Computed values

formula, system, method, remark, C_Q(¹⁷O) [MHz], ηQ
low-density a-InGaZnO₄ model with ρ = 5.24 g·cm⁻³, "O atom (bonded to 3 In at 2.06 to 2.13 Å), undefected host, quenched structure no. 3", r²SCAN, "such values missed their lab check; a learned potential made the glass; the sign means little, as η is near 1", -4.96, 0.99